First-principles data

Compound  Symmetry  System  Theory  Result
Li3NpO4  No. 69  Ca at the Li position (Ca_Li) (site 1 of 3), substituted fraction x = 1/12  DFT (PBEsol)  a-axis lattice constant 6.431 angstrom; lattice parameter b 8.348 angstrom; c-axis lattice parameter 12.86 angstrom; ⟨d⟩ from the doped site to its 6 NNs 2.286 angstrom; lattice volume change on a per-atom basis 4.639 %
As4Rh6Sr  No. 187  neutral vacancy on the Rh sublattice (V_Rh) (11-fold site), periodic cell with 33 atoms  HSE06 hybrid DFT  DOS within ~0.4 eV of EF 0.342 states/eV per atom
Ta2VFe  P4/mmm  (110) surface, 4.3 Å film  r2SCAN meta-GGA  DOS within ~0.2 eV of EF 0.798 states/eV per atom; spin polarisation in the vicinity of the Fermi level -30.70 %; highest spin moment of any atom 1.649 Bohr magnetons
CaCuScSe3  No. 63  -  r2SCAN meta-GGA  a-axis lattice constant 3.897 angstrom; lattice parameter b 13.05 angstrom; c-axis lattice parameter 10.18 angstrom